First-principles data

formula, space group, case, method, remark, result
a 6-atom Sb cluster on bare β-Si3N4(0001), -, "lowest form found, unreacted with the surface", DFT (PBEsol), "the same calculation in r2SCAN+rVV10 missed its lab check; a larger cell may hold a lower, longer shape; the surface is metastable, as it has a lower form; the flat form isn't level", "binding energy per atom relative to isolated adatoms (positive = bound) 0.58 eV; detachment energy of one atom to an isolated adatom 0.38 eV; per-atom atomization energy of the supported cluster, to free atoms and the bare surface 3.89 eV; energy required to break up into separate 4- and 2-atom clusters on the surface -1.47 eV"
"amorphous mixed oxide of indium, gallium and zinc in the atomic proportions 2:3:1", -, "O atom (bonded to 1 In, 2 Ga and 1 Zn at 1.91 to 2.42 Å), pristine structure from quench run 4", r2SCAN with semicore states, such values missed their lab check; a learned potential made the glass, ¹⁷O quadrupole coupling constant (C_Q) 2.80 MHz
"(Li, P) co-doped layered hexagonal AlN with 12.5% Li and 12.5% P on the cation sites, layers held flat", -, "fully relaxed, single Al36Li6P6N48 SQS", r2SCAN+rVV10, -, "Q_Bader(Al), mean 2.52 e; Q_Bader(P), mean 3.38 e; Q_Bader(Li), mean 0.87 e; Q_Bader(N), mean -2.42 e"
pristine iridium (111) substrate, -, "Cl atom (bonded to In) of intact adsorbed InCl3, adsorbate coverage of 0.98 per nm²", r2SCAN ΔSCF on r2SCAN+rVV10 geometries, "its lab check passed, but had no case like this; at best metastable, as a reacted form is lower; a charge-transfer final state, so the main line may lie higher", "Cl 2p3/2 binding energy (referenced to the Fermi level, calibrated to one measured line) 197.77 eV"
"fluorinated bixbyite In2O3(111), with 10.1 F per nm²", -, "etch step HF(g) → F (on 1 In) + H (on 1 O) (HF splitting its H-F bond, starting over In and O), 1.78 nm² cell", rev-vdW-DF2//r2SCAN+rVV10, "not checked against measurements; the surface has many forms, and lower ones may exist", initial-state adsorption energy E_ads (negative values indicate binding) -0.94 eV; reaction energy referenced to the separated reactants -0.39 eV
TiBr4 on the Si-terminated (111) facet of TiSi2 (C54 structure) after preadsorption of 3.7 N(CH3)2 per nm², -, slab cell with a surface area of 1.36 nm², rev-vdW-DF2, this method missed its lab check on clean surfaces; an adsorbed state may be short-lived, adsorption energy ΔE_ads (exothermic negative) -0.71 eV
protonolysis reaction SiHCl(CH3)2(g) + H2(g) → SiH2ClCH3(g) + CH4(g), -, -, transition-state theory with Eckart tunneling on PW6B95-D3(BJ)//ωB97X-D3(BJ), the same calculation in ωB97M-V missed its lab check on rates, log10 of the high-pressure-limit rate constant (cm³ molecule⁻¹ s⁻¹) at 100 °C -50.4; log10 of the high-pressure-limit rate constant (cm³ molecule⁻¹ s⁻¹) at 200 °C -42.4; log10 of the high-pressure-limit rate constant (cm³ molecule⁻¹ s⁻¹) at 300 °C -37.2; log10 of the high-pressure-limit rate constant (cm³ molecule⁻¹ s⁻¹) at 400 °C -33.5
amorphous oxide of Ga and Zn in the atomic ratio 1:2, -, "O atom (bonded to 1 Ga and 3 Zn; 3.43 Å from the defect) at an O vacancy holding one H (charge +1; as H on metal; the missing O was bonded to 2 Ga and 1 Zn; nearest metals Ga at 2.1 Å, Zn at 2.3 Å, Ga at 2.4 Å, Ga at 3.0 Å and Zn at 3.2 Å)", r2SCAN meta-GGA, "not checked against measurements; a learned potential made the glass; includes a lasting rearrangement of the glass; without the cell's charged background, about 0.2 eV higher per unit of positive charge; with the core hole its sign may differ", "ΔEB(O 1s, initial state) with respect to the pristine-film O average 0.02 eV; O 1s binding energy shift in the initial-state approximation, relative to the same atom without the defect 0.09 eV"
"fluorinated m-HfO2(-111), F areal density 18.3 × 10¹⁴ cm⁻²", -, "ligand transfer F* + AlCl2(CH3) → Cl* + AlFCl(CH3), which hands Cl to a top Hf atom (originally bonded to 5 F and 3 O), 1.31 nm² slab cell", RPBE//r2SCAN+rVV10, "r2SCAN+rVV10 missed its lab check on barriers; a higher saddle may lie on the way; a lower path may exist; other bonds change too; the barrier may be largely the molecule's release from another site; the starting site has a lower form; the surface is metastable, as it has a lower form", activation energy from the adsorbed state 1.91 eV; energy of the transition state relative to the isolated reactants 1.96 eV; reverse activation energy from an intermediate 0.14 eV
Rh(100) with adsorbed NH2N, -, -, RPBE//rev-vdW-DF2, the same calculation in rev-vdW-DF2 missed its lab check, formation energy ΔEf with respect to gaseous NH3 and H2 1.75 eV
bare InP(110), -, "surface P atom (bonded to 3 In, and to Mo of the adsorbate; 0.3 Å below the adsorbate-free surface's top heavy atom) beside intact adsorbed MoF6, coverage 0.68 per nm²", r2SCAN ΔSCF on r2SCAN+rVV10 geometries, "its lab check passed, but had no case like this", "P 2p3/2 core ionization energy (relative to the vacuum level of the surface with no adsorbate, calibrated using one experimental peak) 133.68 eV; P 2p3/2 binding energy shift relative to the substrate peak 0.36 eV; initial-state contribution to the P 2p3/2 core-level shift relative to the substrate peak 0.36 eV; final-state (screening) contribution to the P 2p3/2 binding energy shift from the substrate line 0.00 eV"
Nb, No. 229, "germanium replacing niobium at the pure screw (1/2)⟨111⟩ dislocation, dislocation with b = 1/2⟨111⟩ lying along ⟨111⟩, defect–image distance 8.5 Å along the line", DFT (PBEsol), -, "nearest-neighbor distance of Ge at the dislocation core 2.71 Å; Loewdin partial charge of the germanium atom at the dislocation core -0.49 e; distance r from the core center, most stable site 3.3 Å; excess Voronoi volume of the lowest-energy site, evaluated in the undecorated dislocation core 0.8 %"
amorphous oxide of In and Ga in the atomic ratio 1:2, -, "O atom (neighbours Ga at 1.89 Å (which has 4 O), Ga at 1.89 Å (3 O), In at 2.18 Å (5 O); 2.8 Å from the defect) at interstitial H (charge -1; as H on metal; nearest metals Ga at 1.6 Å, Ga at 2.2 Å, Ga at 2.6 Å, In at 2.8 Å and Ga at 3.1 Å)", HSE06 ΔSCF on r2SCAN geometries, "not checked against measurements; a learned potential made the glass; usually not the lowest form at this charge; without the cell's charged background, about 0.2 eV higher per unit of positive charge", O 1s core-level binding energy shift relative to the O average in the defect-free film -0.15 eV
CoCp(CO)2 adsorbed on bare hexagonal La2O3(0001), -, "molecular adsorption, coverage 0.83 nm⁻²", r2SCAN+rVV10, -, E_def(surface) 0.97 eV; adsorbate contribution to the deformation energy 1.69 eV; interaction energy between the distorted adsorbate and distorted surface -3.80 eV; non-local dispersion part of the adsorption energy -0.53 eV
interstitial C near the interface of nitrided SiO2 on the polar faces of 4H-SiC, -, "1.2 Å into the amorphous SiO2 from interface 1, the Si face, (0001), of 4H-SiC against nitrided SiO2, bonded to 1 C + 1 H at charge +2, bonded to 1 C + 1 H + 2 Si at charge -2", HSE06 hybrid DFT, one site in one model; the defect moves or rebonds away from this site, "net spin moment of the cell at charge -1 1 Bohr magnetons; d_min of the C atom (bond to H, q = -1) 1.083 Å; IAO charge of the C atom, charge state -1 -0.55 e; maximum Hirshfeld spin moment on a single atom (C), charge state -1 0.44 Bohr magnetons"
"amorphous mixed oxide of indium, gallium and zinc in the atomic proportions 1:4:1", -, "O atom (bonded to 2 Ga and 2 Zn; 3.78 Å from the defect) at interstitial H (charge +1; as a hydroxyl; nearest metals Ga at 2.3 Å, Zn at 2.4 Å, Zn at 2.4 Å, Ga at 2.7 Å and Ga at 3.0 Å)", HSE06 on r2SCAN geometries, such values missed their lab check; a learned potential made the glass, ¹⁷O quadrupole coupling constant (C_Q) 3.08 MHz
rutile GeO2, -, "H–vacancy complex (H(i)–Vac(Ge)), charge state -3, Cs symmetry", PBEsol at r2SCAN's lattice, -, hydrogen–oxygen bond distance in the defect center 1.006 Å; H···O distance from the defect H atom to the nearest acceptor it points toward 2.005 Å
substitutional Cu at the Al site of the Σ5 (210)[001] symmetric tilt grain boundary in CsCl-type RuAl, -, "solute on the most highly compressed Al site, 1.19 nm² of boundary per solute atom", r2SCAN meta-GGA, not checked against measurements, segregation energy from substitutional solution in the RuAl bulk (negative when the solute is bound) -0.04 eV
F_O defect in a-In-Ga-O (In/Ga = 3/1), -, mean of the values at the individual sites, HSE06 (relaxed in HSE06), "a learned potential made the glass; not checked against measurements; the sites that gave a value needn't be typical; some of the neutral vacancies are shallow in r2SCAN, and may ionise in a larger cell", "Fermi level, counted upwards from the conduction band minimum, at which the ion takes two electrons and parts into a neutral O vacancy and a distant ion (charge +1) 0.91 eV"
interstitial O near the interface of Al2O3 on cation-terminated In0.5Ga0.5As(001), -, "9.0 Å into the In0.5Ga0.5As from interface 2, the lower cation-terminated (001) face of In0.5Ga0.5As against Al2O3, bonded to 1 As + 1 Ga at charge 0, bonded to 2 Ga + 2 In at charge -2", r2SCAN meta-GGA, one site in one model; shallow levels aren't counted, stable charge state for EF from EV to EC in In0.5Ga0.5As 0.00 e
"adsorbed Al(C2H5)3 on CoAl(110) (mixed Al/Co termination, Al precoverage 14.3 nm⁻²)", -, slab cell with a surface area of 0.91 nm², rev-vdW-DF2, an adsorbed state may be short-lived; it may split as it lands, shortest Al(adsorbate)–Al(surface) bond length 2.73 Å; shortest C–Al bond length between adsorbate and surface 2.07 Å; largest Al-C bond length inside the adsorbate 2.47 Å; largest C-C bond length inside the adsorbate 1.54 Å
AlHCl2 on the Al-terminated (10-11) surface of Ni2Al3, -, -, r2SCAN+rVV10//rev-vdW-DF2, the same calculation in rev-vdW-DF2 missed its lab check, "adsorption energy ΔE_ads (exothermic negative) -2.51 eV; formation energy with Al(s), HCl(g) and H2(g) as reference states -4.19 eV"
beta-Ga2O3, C2/m, "vanadium (V, which isn't a vacancy) on Ga's site, charge 0, spin 1, on the Ga site with 6 O at a mean 2.00 Å, about Cs symmetry, nucleus: Ga with 4 O at 1.83 to 1.86 Å, 3.34 Å from the atom with the most spin, mean of 2 alike", HSE06 hybrid DFT, -, ⁶⁹Ga quadrupole coupling constant 15.8 MHz; electric field gradient asymmetry parameter 0.79; integrated spin magnetization in the atom's Voronoi volume 0.003 electrons; local s-channel spin population (PAW-sphere projection) 0.002 electrons; PAW-sphere p spin population of the atom 0.002 electrons
W(110): C2H6* → 2 CH3*, -, -, rev-vdW-DF2, not checked against measurements, reaction energy at infinite separation of the adsorbed species -0.98 eV
low-density a-InGaZnO4 (ρ = 5.53 g/cm³), -, O atom (of those within 4 Å) whose 1s level changes most at an O vacancy (charge +2), LAK with a full core hole on r2SCAN geometries, such values missed their lab check; a learned potential made the glass; some sites include a lasting rearrangement of the glass, "mean O K-edge absorption onset over 33 sites (cross-section threshold 0.25 Mb, 1 eV broadening, calibrated to the measured ZnO peak) 531.69 eV; 33-site minimum of the O K-shell photoabsorption threshold Eth (0.25 Mb crossing, 1 eV smearing, calibrated to the experimental ZnO peak position) 530.29 eV; onset energy E_onset of the O K absorption edge at 0.25 Mb (largest of 33 site values, 1 eV broadening, calibrated against the measured ZnO peak) 533.13 eV; 1σ dispersion in the onset position of the oxygen K absorption edge over 33 sites 0.72 eV; mean O K-edge onset energy of the 3 sites coordinated by 1 Ga and 3 Zn (at a cross section of 0.25 Mb, 1 eV broadening, aligned to the experimental ZnO peak) 532.30 eV; mean O K-edge onset energy of the 5 sites coordinated by 2 In and 1 Ga (at a cross section of 0.25 Mb, 1 eV broadening, aligned to the experimental ZnO peak) 531.28 eV"
"TiO2-terminated tetragonal SrTiO3(001), initially clean, with 9.9 HCl nm⁻² adsorbed", -, "removal of one surface atom as H2O(g), 1.21 nm² slab cell", RPBE//r2SCAN+rVV10, "not checked against measurements; a rebuilt layer, which a real surface needn't reach; an upper bound", "ΔE_rem (minimum over sites found, any ligands supplied by the surface) 1.05 eV"
MgO, No. 225, "F–Al complex (F(O)–Al(Mg)), energetically preferred configuration in each charge state", DD-r2SCAN, not checked against measurements, "defect relaxation volume for q = 0 9.6 Å3; lowest (most negative or least positive) strain derivative of the formation energy among defect orientations, (001) biaxial tension, q = 0 -205 meV/%; largest (most positive or least negative) strain derivative of the formation energy among defect orientations, (001) biaxial tension, q = 0 -46 meV/%; lowest slope of formation energy vs. tensile strain among defect orientations, uniaxial stress along [110], charge 0 -127 meV/%; rate of change of the formation energy with uniaxial-stress tensile strain along [110], q = 0, highest value over orientations -14 meV/%"
wurtzite AlN, P63mc, "Li on Al's site next to Y on Al's site, charge -1, spin 1/2, about Cs symmetry, nucleus: Y with 5 N at 2.15 to 2.70 Å, part of the defect, 2.16 Å from the atom with the most spin", PBEsol on HSE06 geometries, the isotropic part lacks core polarization, ⁸⁹Y isotropic hyperfine coupling constant -0.26 MHz; Y-89 axial HFCC b (A∥ = a_iso + 2b) -5.06 MHz
Pb2ZrTiO6, No. 160, Au interstitial (Au(i)), DD-RSH-CAM, -, "shortest Au–O bond length, q = +5 1.97 Å; shortest Au–O bond length, q = +3 1.99 Å; shortest Au–O bond length, q = +1 2.09 Å; shortest Au–O bond length, q = -1 2.40 Å"
O vacancy with 2 N in place of 2 O beside it near the interface of amorphous HfO2 on monolayer WS2, -, "in the amorphous HfO2, 1.1 Å away from interface 1", HSE06+D3(BJ), one site in one model; involves a charge at which two N have bonded as N2 or its anion; the defect moves or rebonds away from this site, net spin moment of the cell at charge +6 0.00 Bohr magnetons
P diffusion along the coincidence interface of Cu(111) with bcc Ta(110), -, "matched at 14:10 surface cells, rotated by 10.2°, Ta strained by 3.1% and -2.7%", RPBE, the same calculation in r2SCAN missed its lab check; an idealized interface, energy of the segregated solute minus that at its most stable site in bulk Cu -1.22 eV
pristine ruthenium (0001) substrate, -, "surface Ru atom (bonded to H and 9 Ru; level with the adsorbate-free surface's top heavy atom) beside intact adsorbed Hf(OiPr)4, adsorbate coverage of 0.63 per nm²", RPBE ΔSCF on r2SCAN+rVV10 geometries, "its lab check passed, but had no case like this", "Ru 3d5/2 binding energy (referenced to the Fermi level, calibrated to one measured line) 279.64 eV; Ru 3d5/2 binding energy shift relative to the substrate peak -0.36 eV"